Calculated properties

bare Mo(110) surface relative to amorphous SiO$_{2}$ with 4.1 OH nm⁻², initial uptake of Mo(C6H6)2 after the inhibitor bis(dimethylamino)dimethylsilane (100 Pa; a layer with a one-molecule gap in each cell wherever it stays), p$_{precursor}$ = 10 Pa by transition-state theory on optB88-vdW//r²SCAN+rVV10 (no better than guessing on published processes) (remark: r2SCAN+rVV10 missed its lab check on sticking probabilities; first steps on ideal surfaces, not a film's selectivity; one patch of a glass that a learned potential made; the limits are for a further step that takes 1 s or no time; the slab has a lower form; this approach missed its lab check on selectivity; uptake on Mo(110) may be too high; uptake on SiO2 is rough) => lower bound on the base-10 logarithm of the uptake rate on Mo(110) relative to SiO$_{2}$ at 350 °C 11.5, maximum log10 ratio of uptake rates, Mo(110) over SiO$_{2}$, at 350 °C (upper bound) 13.0